With r²SCAN, we obtain for interstitial Cl diffusion in Ti5Si3 [P6_3/mcm] (remark: not checked against measurements) a migration barrier for 3D diffusion without ZPE correction of 6.64 eV and an activation barrier for 3D migration including zero-point vibrational energy of 6.63 eV.
With r²SCAN+rVV10 on rescaled r²SCAN geometries, we obtain for Cl migration by the interstitial mechanism in TiSi2 [Cmcm] (on the way Cl takes a site of Si and pushes that atom out) (remark: not checked against measurements; one hop wasn't confirmed by a DFT saddle, so a barrier may be higher; reaching this path from the most stable site may cost more) a migration barrier for 3D diffusion without ZPE correction of 1.48 eV and an E_m for 3D diffusion (incl. r2SCAN ZPE) of 1.45 eV.